DFT results

rev-vdW-DF2 gives atomic S on the N-terminated ε-TaN(10-11) surface (S at 1.2 at./nm², strongest binding site) a height h of S above the top atoms of the bare surface of 0.95 Å, a S–Ta NN distance of 2.43 Å, a S–N NN distance of 2.83 Å and a net Bader charge of S of -0.94 e.